| compound | symmetry | case | functional | remark | Ba 3d XPS chemical shift vs. Ba on the Hf site (q = -2) [eV] | initial-state Ba 3d binding-energy shift with respect to the Ba_Hf defect with charge -2 [eV] | final-state component of the Ba 3d CLS (vs. Ba_Hf with q = -2) [eV] |
|---|---|---|---|---|---|---|---|
| monoclinic HfO2 | P21/c | Ba on Hf's site next to Si on Hf's site, charge -2, atom: Ba with 9 O at 2.38 to 3.36 Å, part of the defect | r2SCAN ΔSCF | such values missed their lab check, which had only other elements | 0.54 | 0.53 | 0.01 |